DFT results

GGA-PBEsol run on a 6-atom Mn cluster on Ti(0001), lowest flat-lying form (remark: includes a change of the slab's own moment; the program warned about an electronic state; the slab's magnetism may be an artefact; its magnetic state differs between methods) finished: smallest Mn-Mn separation within the cluster = 2.50 Å, nearest-neighbor distance to a surface Ti atom = 2.27 Å, μ_spin(cluster), Hirshfeld = 15.6 μ_B, E_adh (vs. isolated cluster at its as-adsorbed geometry, positive if bound) = 15.78 eV